Calculated properties

Within r²SCAN ΔSCF on r²SCAN+rVV10 geometries, a C atom (in C9H17N2Zr; bonded to H, 2 C and Zr; one of 5 alike) of the adsorbed product of the step O-H* + ZrCp(NMe2)3 → O-Zr(C5H5)(NMe2)2* + HNMe2 on HfO₂(1̄11) (monoclinic, hydroxylated, 2.3 terminal OH + 2.3 bridging OH + 2.3 H₂O per nm²) (coverage 0.76 per nm²) (remark: its lab check passed, but had no case like this; the product may have lower forms) is found to have a BE(C 1s) relative to E_vac of the surface prior to adsorption (single-line experimental calibration) of 289.33 eV. An O atom (bonded to 4 In; 3.08 Å from the defect) at an O vacancy holding one H (charge -1; as H on metal; the missing O was bonded to 2 In and 1 Ga; nearest metals Ga at 1.8 Å, In at 2.0 Å, In at 2.4 Å, In at 3.4 Å and In at 3.5 Å) in In-Ga-O in the amorphous phase (In:Ga at. ratio 2:1) was studied in HSE06 on r²SCAN geometries (remark: such values missed their lab check; a learned potential made the glass; it may ionize in a larger cell; metals trap two of the electrons, and in HSE06 such forms are almost never as stable as charge +1; includes a lasting rearrangement of the glass), where its NQCC C_Q for ¹⁷O equals 2.02 MHz. An In atom (bonded to 6 O; to 5 O without the defect; 3.08 Å from the defect) at interstitial H (charge -1; as a hydroxyl; nearest metals Ga at 2.3 Å, Ga at 2.5 Å, In at 2.5 Å, Ga at 2.9 Å and In at 3.0 Å) in In-Ga-O in the amorphous phase (In:Ga at. ratio 1:2) was studied in LAK on r²SCAN geometries (remark: such values missed their lab check, which had only other elements; a learned potential made the glass; metals trap two of the electrons, and in HSE06 such forms are almost never as stable as charge +1; includes a lasting rearrangement of the glass), where its ¹¹⁵In quadrupolar coupling constant C_Q equals -275 MHz. Hg on Mg's site in MgO (space group Fm-3m) (charge +1, spin 1/2, about D4h symmetry, nucleus: Hg with 6 O at 2.17 to 2.29 Å, part of the defect and with the most spin) was studied in DD-PBE0 on HSE06 geometries, where its atomic spin population (Voronoi partitioning) equals 0.237 electrons. dissociation of adsorbed SiHCl₃ into SiCl₃* and H* on Si-terminated WSi₂(112) (tetragonal phase) bearing 4.0 N(CH₃)₂ per nm² (1.24 nm² cell) was studied in RPBE//rev-vdW-DF2 (remark: the barrier may be too low, as DFT didn't follow the whole path; the reactant is unbound in this method, so this means little), where its forward barrier E_a,fwd, referenced to the adsorbed reactant equals 1.35 eV. Within r²SCAN+rVV10, Ruddlesden-Popper Sr₄Ti₃O₁₀ with 1 K_Sr + 1 Ta_Ti in a supercell of 2 formula units (lowest arrangement found, stress-free, space group C2) (remark: not checked against measurements) is found to have a mean bond distance around Sr of 2.702 Å, a shortest Sr–X bond (X = any bonded atom) of 2.504 Å, an effective coordination number (ECN) of strontium of 10.0, a maximum Sr displacement from the ideal position of 0.20 Å, a mean bond distance around K of 2.720 Å and a shortest K–X bond (X = any bonded atom) of 2.537 Å. the surface reaction CH₂OH* → CH₂* + OH* on θ-phase CuAl₂(101) (Al/Cu termination) was studied in harmonic transition-state theory on r²SCAN+rVV10//rev-vdW-DF2 (remark: the same calculation in rev-vdW-DF2 missed its lab check on barriers), where its log10 of the forward rate constant in s⁻¹ at 200 °C equals 8.0, its log10 of the forward rate constant in s⁻¹ at 300 °C equals 9.1, its log10 of the forward rate constant in s⁻¹ at 400 °C equals 9.8 and its log10 of the backward rate constant in site⁻¹ s⁻¹ at 300 °C and unit coverages equals -3.3. Within rev-vdW-DF2, the reaction H2O2* → OOH* + H* on Rh(111) precovered with 1.3 hfac per nm² (1.57 nm² cell, hfac: hexafluoroacetylacetonate) (remark: this method missed its lab check on clean surfaces' barriers; any barrier to entering the layer is left out; only an estimate, as no saddle converged; a reactant or product has no intact minimum) is found to have a transition-state level on the energy profile, with the gas-phase reactant as zero of -0.17 eV. The reaction NH3(g) + CH3* → NH2* + CH4(g) (exchange with a surface group; the molecule's H atom bonds to the surface group's C atom, and the rest of the molecule stays on the surface) at a surface In atom next to N on otherwise clean GaN(10-10) (a neighbouring N bears H, 1.32 nm² cell) was studied in transition-state theory on HSE06-D3(BJ)//r²SCAN+rVV10 (remark: not checked against measurements), where its log10 of the rate in s⁻¹ per unoccupied site for gas-phase reactant at 1 Torr crossing the barrier at 700 °C equals 1.2, its log10 of the rate in s⁻¹ per unoccupied site for gas-phase reactant at 1 Torr crossing the barrier at 900 °C equals 1.3, its log10 of the rate in s⁻¹ per unoccupied site for gas-phase reactant at 1 Torr crossing the barrier at 1100 °C equals 1.4, its log10 k (s⁻¹) for barrier crossing from the adsorbed state, 700 °C equals 5.0, its log10 k (s⁻¹) for barrier crossing from the adsorbed state, 900 °C equals 6.4 and its log10 k (s⁻¹) for barrier crossing from the adsorbed state, 1100 °C equals 7.4. An ordered monolayer of the carboxylic acid C9H18O2 (R-COOH → RCOO* + ½ H2, R = octyl) on pristine (110) facet of Nb (4.34 molecules per nm², 1 per cell) was studied in BEEF-vdW on rev-vdW-DF2 geometries (remark: not checked against measurements; a carboxylate has bent over, and binds through its carbon too), where its reaction energy per molecule relative to the uncoated surface and gas-phase molecules (negative = favorable) equals -3.12 eV. Sn on C's site in 3C-SiC (space group F-43m) (neutral) was studied in PBEsol (partly with r²SCAN force constants) + T-matrix (remark: not checked against measurements), where its lowest resonant phonon-scattering frequency, sharp or broad, from the scattering phase shifts equals 3.7 THz. Within harmonic transition-state theory on RPBE//rev-vdW-DF2, the reaction IrCp(CO)2* + O* → Ir(cyclo[CCHCHCHCH])(CO)2* + OH* on Ir(100) (remark: an adsorbate's ring lies on the surface, and has nearly left its metal) is found to have a lg(k_f/s⁻¹) at 200 °C, site-normalised, unit coverages of -2.2, a lg(k_f/s⁻¹) at 300 °C, site-normalised, unit coverages of 0.5, a lg(k_f/s⁻¹) at 400 °C, site-normalised, unit coverages of 2.4 and a log10 of the backward rate constant in site⁻¹ s⁻¹ at 300 °C and unit coverages of -5.6. The Cl_O–C_O complex in beta-gallium sesquioxide (charge 0, spin 1/2, on the O site with 3 Ga at a mean 1.91 Å and the O site with 4 Ga at a mean 2.01 Å, about Cs symmetry, nucleus: Ga with 5 O at 1.91 to 2.09 Å and 1 C at 2.19 Å, 2.19 Å from the atom with the most spin) was studied in r²SCAN on HSE06 geometries (remark: this charge is never the stable one), where its ⁶⁹Ga quadrupolar coupling constant C_Q equals 10.5 MHz and its atomic spin population (Voronoi partitioning) equals 0.082 electrons. Within a mean-field microkinetic model on RPBE//rev-vdW-DF2 (worse than guessing on published processes), thermal ALD of CuAl on Al/Cu-terminated η2-CuAl(001) (axes b < c < a) from [Cu(iPr-amd)]2, then AlI3, then H2 (doses: 10 Pa for 2 s then 100 Pa for 10 s then 100 Pa for 10 s, with 5 s purges, iPr-amd: N,N'-diisopropylacetamidinate) (remark: this model missed its lab check; growth from the precursor alone may be false; the precursor already loosens a ligand as it lands; the model has no sink for the precursor's carbon, so any that stays limits growth; no growth of CuAl, with solid C favoured; that may be false, as this functional puts deposition too far uphill; not yet steady) is found to have a net Al GPC at 200 °C of 0.00 atoms/nm² and a net Cu GPC at 200 °C of 0.0097 atoms/nm². Within r²SCAN+rVV10, GaN(0001), with OH on three in four of the top Ga atoms and H2O on the rest, after adsorbing 3.8 HF per nm² (1.05 nm² cell) (remark: a rebuilt layer, which a real surface needn't reach; from a provisional projection; the polar slab has an unscreened field; the starting surface has a lower form) is found to have a mean F-Ga ICOHP for added F bonded to 1 Ga of -6.33 eV and an average F–Ga ICOBI of added F atoms coordinated to 1 Ga of 0.56. Within DFT (r2SCAN), an O atom (bonded to 2 Ga and 1 Zn; 3.10 Å from the defect) at an O vacancy with one H 3.0 Å away (charge -1; as H on metal; the missing O was bonded to 2 Ga and 1 Zn; the metals nearest to the vacant site are Zn at 1.8 Å, In at 2.0 Å, In at 2.5 Å, Ga at 3.3 Å and Ga at 3.5 Å) in amorphous mixed oxide of indium, gallium and zinc in the atomic proportions 2:3:1 (remark: such values missed their lab check; a learned potential made the glass; metals trap two of the electrons, and in HSE06 such forms are almost never as stable as charge +1; includes a lasting rearrangement of the glass) is found to have a NQCC C_Q for ¹⁷O of 5.47 MHz and an electric field gradient asymmetry parameter of 0.53. an adatom of Ga on free-standing monolayer 2H-MoTe2 was studied in r²SCAN+rVV10 (remark: not checked against measurements), where its formation energy for q = 0 with μ_Ga = E(bulk Ga) equals 1.64 eV. Within optB86b-vdW on r²SCAN geometries, Si in solid solution in zirconium boride (space group P6/mmm) (rich limits set by the pure elements or spontaneous vacancies, ignoring other compounds) (remark: not checked against measurements; may not be converged with the cell's size; this route is in doubt) is found to have an equilibrium activation energy for diffusion by the interstitial mechanism, relative to its most stable site (Zr-rich limit) of 10.90 eV and an equilibrium activation energy for diffusion by the interstitial mechanism, relative to its most stable site (B-rich limit) of 9.32 eV. Within hybrid DFT (HSE06), the La_Hf–Al_Zr complex in hafnium zirconate (space group Pc) (polar orthorhombic phase, Hf and Zr in alternate (001) planes, charge -1, spin 1/2, about C1 symmetry, nucleus: O with 1 Al at 1.88 Å, 1 Hf at 2.11 Å, 1 O at 2.11 Å and 1 La at 2.49 Å, with the most spin) (remark: this charge is never the stable one) is found to have a p-orbital spin population in the atom's PAW sphere of 0.418 electrons. Within RPBE ΔSCF on r²SCAN+rVV10 geometries, a Si atom (in SiH2; bonded to 2 H, and to 4 Cu of the surface) of reacted SiH2I2 (split into SiH2 (on Cu) and 2 × I (on Cu)) on bare Cu(100) (coverage 0.99 per nm²) (remark: its lab check passed, but had no case like this; other products may be lower) is found to have a Si 2p3/2 core-level binding energy relative to E_F (calibrated against one experimental peak) of 99.15 eV. An isolated 1.14 nm thick (001) slab of tantalum monophosphide (space group I4₁md) (8 atomic layers, unlike faces with the top one Ta-terminated, with 9 Cl atoms/nm² adsorbed in an ordered layer on the top face) was studied in PBEsol on rescaled r²SCAN geometries (remark: not checked against measurements), where its surface binding energy per adsorbed Cl atom with respect to ½ Cl₂ (negative if favourable, not ZPE-corrected) equals -3.51 eV. interstitial Hf in amorphous Ru₅₀Ti₅₀ (relaxed from the largest voids, mean over sites) was studied in PBEsol on r²SCAN geometries (remark: not checked against measurements; a learned potential made the glass), where its dissolution energy relative to bulk Hf equals -0.38 eV and its solution energy at the saddle point of the lowest-barrier hop, relative to bulk Hf equals 0.80 eV. Within HSE06 on r²SCAN geometries, the O atom (of those within 4 Å) whose 1s level changes most at an O vacancy holding one H (charge -1; with two electrons trapped on metals) in amorphous InGaZnO4 of low density (4.75 g/cm³) (remark: such values missed their lab check; a learned potential made the glass; most sites may ionize in a larger cell; some sites aren't minima in HSE06; some sites include a lasting rearrangement of the glass; most sites are probably less stable than at charge +1) is found to have an absolute value of C_Q(¹⁷O), averaged over 26 sites of 4.34 MHz, an unsigned ¹⁷O QCC (C_Q), min. over 26 sites of 1.64 MHz, an upper end of the range of ¹⁷O C_Q magnitudes across 26 sites of 6.87 MHz, a 1σ dispersion in the magnitude of C_Q (e²qQ/h) for ¹⁷O over 26 sites of 1.44 MHz and an average absolute ¹⁷O quadrupole coupling constant C_Q for the 3 sites where O is bonded to 2 In and 1 Ga of 5.16 MHz. Within HSE06 on r²SCAN geometries, a Zn atom (bonded to 4 O; 3.06 Å from the defect) at interstitial H (charge -1; as H on metal; nearest metals Zn at 1.7 Å, In at 2.0 Å, In at 2.8 Å, Zn at 3.1 Å and Ga at 3.4 Å) in amorphous In-Ga-Zn oxide (In:Ga:Zn = 1:1:2) (remark: such values missed their lab check; a learned potential made the glass; usually not the lowest form at this charge) is found to have a zinc-67 quadrupolar coupling C_Q of 31.8 MHz.